First-principles data

Q: What does r2SCAN give for Cu5AgAu4 (P4/mmm)?
A: The real relative permittivity (n² − k²) at 633 nm is -9.8 and the imaginary relative permittivity (2nk) at 633 nm is 6.7.

Task: estimate the r2SCAN+rVV10 result for Y2InSe (Cmcm).
Answer: real relative permittivity (n² − k²) at 633 nm 0.08 and imaginary relative permittivity (2nk) at 633 nm 9.9

Task: estimate the r2SCAN result for Ga4Zn2Hf3 (C2/m).
Answer: real relative permittivity (n² − k²) at 633 nm 5.4 and imaginary relative permittivity (2nk) at 633 nm 21

Q: What does r2SCAN give for Cu2La3Si3 (Cmcm)?
A: The real relative permittivity (n² − k²) at 633 nm is 2.5 and the imaginary relative permittivity (2nk) at 633 nm is 18.

Q: What does r2SCAN give for Al2Co (Fd-3m)?
A: The real relative permittivity (n² − k²) at 633 nm is 1.3 and the imaginary relative permittivity (2nk) at 633 nm is 19.

Q: What does r2SCAN give for IrRhCr4 (F-43m)?
A: The real relative permittivity (n² − k²) at 633 nm is 4.4 and the imaginary relative permittivity (2nk) at 633 nm is 48.

Q: What does r2SCAN give for Ga3Pt4YLa2 (P-4m2)?
A: The real relative permittivity (n² − k²) at 633 nm is -1.7 and the imaginary relative permittivity (2nk) at 633 nm is 14.

Q: What does r2SCAN give for PdGe2 (Cmce)?
A: The real relative permittivity (n² − k²) at 633 nm is 0.33 and the imaginary relative permittivity (2nk) at 633 nm is 30.

Task: estimate the r2SCAN result for Sn2Mg2Y (P4/mmm).
Answer: real relative permittivity (n² − k²) at 633 nm -2.7 and imaginary relative permittivity (2nk) at 633 nm 22

Q: What does r2SCAN give for Al2GaZnSc4 (R-3m)?
A: The real relative permittivity (n² − k²) at 633 nm is -0.74 and the imaginary relative permittivity (2nk) at 633 nm is 27.

Q: What does r2SCAN give for Hf3ScS6 (C2/m)?
A: The real relative permittivity (n² − k²) at 633 nm is -0.30 and the imaginary relative permittivity (2nk) at 633 nm is 2.7.

Q: What does r2SCAN give for YRhSbO (P4/nmm)?
A: The real relative permittivity (n² − k²) at 633 nm is 13 and the imaginary relative permittivity (2nk) at 633 nm is 12.